Task: estimate the r²SCAN+rVV10 result for CaPdTe in F-43m, #216.
Answer: average volume per atom 24.1 Å^3/atom

Task: estimate the r²SCANh result for BaSiP2 in C2/c.
Answer: average volume per atom 25.4 Å^3/atom